Relaxed structures from a DFT study of the aqueous cleavage of the Si-O bond of SiF-O at a bridgehead of the cage Si(OSiH2O)3SiH (a cluster model of SiO2) by HF2⁻; 3 further explicit waters

They can include metastable forms and fragments. Learned potentials proposed many of the starting structures.

The reactants' complex (3 F, 14 H, 9 O and 5 Si atoms, charge -1, singlet), relaxed in B3LYP-D4 in a continuum of water:
31
pbc="F F F"
F 1.101 0.219 2.616
Si 0.968 0.751 1.121
O 0.798 -0.511 0.136
Si 0.699 -0.964 -1.452
O 0.988 0.401 -2.346
Si 0.778 2.017 -2.371
O -0.583 2.381 -1.539
Si -1.243 2.569 -0.046
O -0.317 1.727 1.034
O 2.049 2.715 -1.612
Si 3.071 2.519 -0.34
O 2.32 1.569 0.782
F 0.082 -3.486 -0.119
F -2.153 -3.604 -0.581
O -3.126 -1.183 0.027
O 0.145 -2.808 2.462
O -2.032 -1.012 2.603
H 1.765 -1.921 -1.774
H -0.663 -1.413 -1.764
H 0.679 2.51 -3.741
H -2.602 2.003 -0.057
H -1.219 3.991 0.338
H 3.343 3.838 0.254
H 4.297 1.83 -0.782
H -1.05 -3.553 -0.362
H 0.186 -3.044 1.504
H -2.757 -0.556 -0.612
H 0.933 -2.267 2.619
H -2.784 -2.065 -0.256
H -1.269 -1.63 2.564
H -2.405 -1.025 1.694

The products' complex (3 F, 14 H, 9 O and 5 Si atoms, charge -1, singlet), relaxed in B3LYP-D4 in a continuum of water:
31
pbc="F F F"
F -3.839 -0.684 -0.033
Si -2.262 -0.303 -0.257
O -1.166 -1.465 -0.748
Si -0.514 -1.812 -2.22
O 0.252 -0.503 -2.843
Si 0.947 0.955 -2.66
O -0.099 2.014 -2.004
Si -1.21 2.492 -0.897
O -1.707 1.235 0.022
O 2.254 0.818 -1.693
Si 2.805 1.026 -0.155
O 1.751 0.428 0.944
F -2.64 0.073 -1.888
F -1.986 -0.714 1.374
O 0.928 -2.07 1.077
O 0.48 -1.732 3.787
O -0.215 0.801 2.899
H -1.54 -2.254 -3.182
H 0.487 -2.871 -1.985
H 1.369 1.441 -3.975
H -0.568 3.463 0.012
H -2.34 3.107 -1.622
H 2.93 2.469 0.136
H 4.111 0.336 -0.093
H 0.708 -2.088 2.039
H 0.075 -1.959 0.611
H -0.302 -2.15 4.177
H 0.522 0.862 2.254
H 0.21 -0.796 3.612
H -0.944 0.432 2.363
H 1.505 -0.548 0.95

An intermediate (3 F, 14 H, 9 O and 5 Si atoms, charge -1, singlet), relaxed in B3LYP-D4 in a continuum of water:
31
pbc="F F F"
F -0.189 -2.105 -1.186
Si -0.249 -1.178 0.167
O -0.883 0.359 0.178
Si -0.325 1.876 0.423
O 0.557 1.935 1.817
Si 1.565 1.097 2.787
O 0.715 -0.059 3.577
Si 0.059 -1.532 3.222
O 0.244 -1.809 1.625
O 2.72 0.381 1.879
Si 2.805 -0.565 0.522
O 1.365 -0.591 -0.23
F -1.847 -1.804 0.395
F -2.096 2.874 -2.526
O -3.302 -0.989 -1.774
O 1.093 0.187 -2.86
O -1.593 0.605 -3.199
H 0.533 2.332 -0.687
H -1.489 2.761 0.61
H 2.178 1.997 3.761
H -1.367 -1.492 3.607
H 0.795 -2.576 3.96
H 3.245 -1.911 0.945
H 3.793 0.049 -0.39
H -1.877 1.918 -2.793
H -2.871 -1.349 -0.97
H -3.581 -1.768 -2.278
H 1.504 1.059 -2.96
H 1.276 -0.071 -1.926
H -0.638 0.397 -3.031
H -2.139 -0.028 -2.667

An intermediate (3 F, 14 H, 9 O and 5 Si atoms, charge -1, singlet), relaxed in B3LYP-D4 in a continuum of water:
31
pbc="F F F"
F -0.822 1.076 -1.715
Si 0.067 1.397 -0.286
O 0.8 1.543 1.271
Si 2.308 1.733 1.823
O 3.024 0.248 2.025
Si 2.541 -1.28 1.713
O 2.612 -1.579 0.113
Si 2.04 -0.868 -1.275
O 1.441 0.591 -0.959
O 0.992 -1.454 2.22
Si -0.531 -0.938 1.92
O -0.627 -0.339 0.358
F -1.387 2.054 0.357
F 0.554 2.903 -0.84
O -1.434 -0.92 -3.438
O -3.797 1.023 -0.434
O -2.55 -1.364 -0.935
H 2.257 2.37 3.158
H 3.167 2.52 0.91
H 3.394 -2.228 2.429
H 1.036 -1.792 -1.852
H 3.195 -0.734 -2.19
H -1.43 -2.108 1.939
H -0.936 0.068 2.912
H -1.062 -0.163 -2.938
H -0.685 -1.523 -3.565
H -4.394 1.045 0.329
H -3.157 -0.591 -0.826
H -2.963 1.438 -0.12
H -2.28 -1.353 -1.882
H -1.374 -0.775 -0.224

An intermediate (3 F, 14 H, 9 O and 5 Si atoms, charge -1, singlet), relaxed in B3LYP-D4 in a continuum of water:
31
pbc="F F F"
F 2.246 -0.485 0.216
Si 0.806 -0.307 1.089
O -0.71 -0.499 1.927
Si -1.56 0.344 3.008
O -2.362 1.587 2.254
Si -2.39 2.17 0.726
O -1.014 2.996 0.427
Si 0.623 2.768 0.563
O 0.96 1.39 1.33
O -2.522 0.929 -0.329
Si -1.601 -0.33 -0.882
O -0.041 -0.165 -0.46
F 1.66 -0.661 2.514
F 0.89 -3.379 -1.518
O 1.564 0.354 -2.587
O 2.105 -2.148 -3.152
O 0.694 -2.302 0.882
H -0.72 0.947 4.068
H -2.588 -0.534 3.609
H -3.536 3.065 0.569
H 1.179 2.815 -0.807
H 1.148 3.897 1.362
H -1.67 -0.286 -2.36
H -2.202 -1.585 -0.384
H 3.06 -2.278 -3.04
H 1.442 -2.836 -2.235
H 0.981 0.775 -3.237
H 1.004 0.221 -1.778
H 1.933 -1.167 -2.987
H 0.76 -2.662 -0.039
H -0.142 -2.632 1.251

An intermediate (3 F, 14 H, 9 O and 5 Si atoms, charge -1, singlet), relaxed in B3LYP-D4 in a continuum of water:
31
pbc="F F F"
F -0.803 1.048 -1.719
Si 0.045 1.314 -0.23
O 0.8 1.583 1.324
Si 2.321 1.755 1.828
O 3.047 0.27 2.016
Si 2.566 -1.266 1.732
O 2.648 -1.595 0.134
Si 2.064 -0.871 -1.244
O 1.481 0.59 -0.915
O 1.025 -1.448 2.244
Si -0.497 -0.937 1.859
O -0.573 -0.307 0.352
F -1.431 2.019 0.378
F 0.512 2.85 -0.798
O -1.523 -0.943 -3.323
O -3.755 0.995 -0.498
O -2.524 -1.218 -0.946
H 2.317 2.393 3.165
H 3.17 2.537 0.901
H 3.434 -2.192 2.46
H 1.059 -1.793 -1.825
H 3.215 -0.744 -2.167
H -1.355 -2.144 1.849
H -0.958 -0.01 2.911
H -1.069 -0.165 -2.928
H -0.819 -1.593 -3.479
H -4.391 0.977 0.233
H -3.151 -0.417 -0.825
H -2.948 1.44 -0.14
H -2.241 -1.236 -1.922
H -1.668 -0.895 -0.427
